Simulation summary

At the HSE06 level, Rb2UWSb2O12 (space group Pmc21) shows a bulk modulus calculated with the HSE06 hybrid functional of 91 GPa, a G_HSE06 of 59 GPa and an elastic modulus E at the HSE06 level of 145 GPa.